First-principles data

| formula | space group | system | functional | mean Se 3d5/2 core-level shift due to screening [eV] |
|---|---|---|---|---|
| Mg$_4$Se$_3$S | R3m, #160 | element: Se | DFT-r2SCAN | 1.38 |